{"compound": "Ba2Ca2GaSn", "space_group": "P-1", "method": "r2SCAN+SOC", "remark": "doubtful: it includes the strain energy of another functional's geometry", "mixing enthalpy with respect to C2/m BaCaGa and C2/m BaCaSn [meV per atom]": -4.997}